When FeInF6 (R-3) is calculated with GGA-PBEsol (remark: not the ground state), the elastic constant C44 is 39.67 GPa, the maximum local spin moment is 4.052 μ_B, the Voigt-Reuss-Hill Poisson ratio ν_VRH is 0.012, the longitudinal sound velocity v_l (polycrystalline) is 3.522 km/s, the v_t (polycrystal) is 2.475 km/s and the θ_D^el is 330.8 K. When ScPt₆In (No. 123) is calculated with PET-OMat-S (machine-learned potential), the elastic constant C44 is 82.28 GPa, the Voigt-Reuss-Hill Poisson ratio ν_VRH is 0.348, the longitudinal sound velocity v_l (polycrystalline) is 4.024 km/s, the v_t (polycrystal) is 1.944 km/s and the θ_D^el is 256.3 K. When cesium hexafluoroscandate (No. 87) is calculated with PET-MAD-S 1.6 (machine-learned potential), the elastic constant C44 is 1.51 GPa, the highest zone-center phonon frequency of the computed cell is 492.5 cm^-1 and the Voigt-Reuss-Hill Poisson ratio ν_VRH is 0.404. We ran MACE-MPA-0+D3(BJ) (machine-learned potential) on SrCa₂O₃ (No. 164) and found that its elastic constant C44 is 75.02 GPa, its Voigt-Reuss-Hill Poisson ratio ν_VRH is 0.222, its longitudinal sound velocity v_l (polycrystalline) is 7.101 km/s, its v_t (polycrystal) is 4.247 km/s and its θ_D^el is 569.7 K. We ran PET-OMAD-S (machine-learned potential) on In₄PAs₂Sb (No. 82) and found that its elastic constant C44 is 33.01 GPa, its Voigt-Reuss-Hill Poisson ratio ν_VRH is 0.298, its empirical-model Hv is 3.724 GPa, its longitudinal sound velocity v_l (polycrystalline) is 3.959 km/s, its v_t (polycrystal) is 2.125 km/s and its θ_D^el is 230.1 K. We ran SevenNet-0 (machine-learned potential) on Ca2ScIO6 (R3) and found that its elastic constant C44 is 26.81 GPa, its Voigt-Reuss-Hill Poisson ratio ν_VRH is 0.321, its longitudinal sound velocity v_l (polycrystalline) is 4.878 km/s, its v_t (polycrystal) is 2.503 km/s and its θ_D^el is 344.9 K. We ran SevenNet-0 (machine-learned potential) on LaIr₂B₂N (No. 139) and found that its elastic constant C44 is 41.89 GPa, its Voigt-Reuss-Hill Poisson ratio ν_VRH is 0.409, its longitudinal sound velocity v_l (polycrystalline) is 5.122 km/s, its v_t (polycrystal) is 2.010 km/s and its θ_D^el is 287.4 K. When InBNAs (No. 160) is calculated with PET-OMat-S (machine-learned potential), the elastic constant C44 is 26.50 GPa, the Voigt-Reuss-Hill Poisson ratio ν_VRH is 0.300, the longitudinal sound velocity v_l (polycrystalline) is 5.483 km/s, the v_t (polycrystal) is 2.931 km/s and the θ_D^el is 393.1 K. We ran PET-OMat-S (machine-learned potential) on CsBe₄P₃ (No. 123) and found that its elastic constant C44 is 29.49 GPa, its Voigt-Reuss-Hill Poisson ratio ν_VRH is 0.203, its longitudinal sound velocity v_l (polycrystalline) is 5.689 km/s, its v_t (polycrystal) is 3.473 km/s and its θ_D^el is 442.4 K. We ran PET-OMAD-S (machine-learned potential) on MoIr₂Al (No. 123) and found that its elastic constant C44 is 184.8 GPa, its Voigt-Reuss-Hill Poisson ratio ν_VRH is 0.261, its longitudinal sound velocity v_l (polycrystalline) is 5.603 km/s, its v_t (polycrystal) is 3.187 km/s and its θ_D^el is 437.9 K. When LaIrZn (No. 187) is calculated with SOGGA, the elastic constant C44 is 30.11 GPa. When TiNbMoIr (No. 216) is calculated with HSE06 hybrid DFT, the elastic constant C44 is 95.34 GPa, the Voigt-Reuss-Hill Poisson ratio ν_VRH is 0.292, the longitudinal sound velocity v_l (polycrystalline) is 5.986 km/s, the v_t (polycrystal) is 3.245 km/s and the θ_D^el is 432.2 K. When Ga₃BN₃As (No. 156) is calculated with MACE-MPA-0 (machine-learned potential), the elastic constant C44 is 60.21 GPa, the Voigt-Reuss-Hill Poisson ratio ν_VRH is 0.245, the empirical-model Hv is 11.03 GPa, the longitudinal sound velocity v_l (polycrystalline) is 6.184 km/s, the v_t (polycrystal) is 3.593 km/s and the θ_D^el is 513.3 K. When ZrAlN2 (I41/amd) is calculated with PET-OMat-S (machine-learned potential), the elastic constant C44 is 122.7 GPa, the Voigt-Reuss-Hill Poisson ratio ν_VRH is 0.251, the longitudinal sound velocity v_l (polycrystalline) is 8.649 km/s, the v_t (polycrystal) is 4.988 km/s and the θ_D^el is 750.4 K. When CdLaSn (No. 194) is calculated with SevenNet-0 (machine-learned potential), the elastic constant C44 is 11.80 GPa, the Voigt-Reuss-Hill Poisson ratio ν_VRH is 0.394, the longitudinal sound velocity v_l (polycrystalline) is 2.864 km/s, the v_t (polycrystal) is 1.198 km/s and the θ_D^el is 131.4 K. When TiAs2O6Br2 (P-3) is calculated with rVV10, the elastic constant C44 is 31.17 GPa and the Voigt-Reuss-Hill Poisson ratio ν_VRH is 0.251.